First-principles data

## copper incorporated on nickel sites at the Σ9 symmetric tilt GB (plane (221), rotation axis [1-10]) in CsCl-type NiAl, areal solute density 1.35 atoms/nm²
DFT (r2SCAN) results
remark: a lower structure may exist
minimum Cu-Ni distance: 2.39 Å
minimum Cu-Al distance: 2.42 Å
Bader charge of the Cu solute: -1.25 e
normal expansion relative to the clean grain boundary: 0.02 Å